Crystal	Space group	System	experiment	Method	Result
TaPd3Pt4	I4/mmm	(0 0 1) surface plane	-	r2SCAN	adsorption energy of O by r2SCAN 1.23 eV; adsorption energy of OOH by r2SCAN 3.43 eV; adsorption energy of O less that of OOH by r2SCAN -2.21 eV
HfO2	P42/nmc	-	HfO2 (phase not stated): smallest direct gap = 5.9 eV, density = 10.01 g/cm³	HSE06	calculated least direct gap 6.42 eV; density 10.54 g/cm³; energy above competing phases 50 meV/atom